crystal	symmetry	theory	Np-projected spin moment magnitude from a calculation with spin-orbit coupling [Bohr magnetons]
K₂NpSnSe₄	P2/m	r2SCAN+rVV10	2.96